First-principles data

When a surface O atom (bonded to Hf, and to Hf of the adsorbate; accepting an H bond from O; level with the adsorbate-free surface's top heavy atom) beside the adsorbed product of the step O-H* + Hf(OtBu)4 → O-Hf(OtBu)3* + tBuOH on (-111)-oriented monoclinic HfO2 after surface hydroxylation (2.3 × 10¹⁴ terminal and 2.3 × 10¹⁴ bridging OH groups/cm²) (coverage 0.76 per nm²) is calculated with r²SCAN on r²SCAN+rVV10 geometries (remark: the product may have lower forms), the atoms-in-molecules (AIM) charge on O in the ground state is -1.24 e and the Bader charge on core-ionised O, counting the hole's positive charge is -0.74 e. We ran r2SCAN meta-GGA on SiO2 (P3121) (α-quartz structure) and found that its Bader charge of O (on the site beside 2 Si) is -1.64 e and its Bader charge of Si (on the site beside 4 O) is 3.27 e.